Li2HSbS4 (P1); GAM (remark: doubtful); conduction-band effective mass: 1.03 m0
C₂HI₅ (Pnma), under 1.5 GPa pressure; r²SCAN+rVV10+SOC; conduction-band effective mass: 0.56 m0
BaLi₄As₂ (R3̄m); SCAN+rVV10; conduction-band effective mass: 0.43 m0
Al₄B₃P₃As₄ (R3m), +1.5% [0001] uniaxial strain, lateral dimensions fixed; AK13; conduction-band effective mass: 0.23 m0
Ba2CdN2 (I4/mmm), -0.5% uniaxial strain along [110]; GLLB-SC (remark: doubtful); conduction-band effective mass: 0.69 m0
Sn3ZrS4Se4 (P2/m); r²SCAN+D3(BJ); conduction-band effective mass: 0.50 m0
Cs₂Ca₂PAs (P4mm); MGGAC; conduction-band effective mass: 0.55 m0
BaCaHf₂O₆ (Fm3̄m); r²SCAN+rVV10; conduction-band effective mass: 0.50 m0
C₁₀H₈Br₂F₂N₂Pt (P1̄), under 0.5 GPa pressure; r²SCAN+rVV10; conduction-band effective mass: 1.65 m0
COS (R3m); rev-vdW-DF2; conduction-band effective mass: 1.55 m0
Ba₂GaNbO₆ (P4/mmm), uniaxially strained by -0.8% along [100]; r²SCAN (remark: doubtful); conduction-band effective mass: 0.45 m0
BTe (Fmm2); GLLB-SC (remark: doubtful); conduction-band effective mass: 0.31 m0
CSe₂ (Pbcn); LDA; conduction-band effective mass: 0.77 m0
K₄Au₂PBi (Amm2); HSE06; conduction-band effective mass: 0.37 m0
Sn₃As₄ (P4̄3m), under 3 GPa pressure; r²SCAN; conduction-band effective mass: 0.27 m0
Sr₂Bi₂O₇ (Imma); r²SCAN; conduction-band effective mass: 0.29 m0